Crystal	System	Method	Remark	Result
4H-silicon carbide	zinc interstitial (Zn_{i}), 4H, q = +2, n_def = 1×10²⁰ cm⁻³, without phonon-carrier scattering, isotropic average	r²SCAN + T-matrix and Boltzmann transport	this method missed its lab check on dopants that give free carriers; the defect's scattering is probably a little low	lattice thermal conductivity at 300 K with defect scattering from force-constant changes only (defect mass neglected) 274 W/(m·K)
ZrSi2(021) slab with one O atom substituted at the Zr site 4.3 Å below its Si-terminated surface	axes c < a < b, O relaxes off the site	BEEF-vdW on rescaled rev-vdW-DF2 geometries	the same calculation in rev-vdW-DF2 missed its lab check on pure metals	E_sub (O from H2O(g) − H2(g), Zr to Zr(s)) 4.19 eV; seg. energy (ref. like site at depth 4.6 Å, negative favors this site) -0.16 eV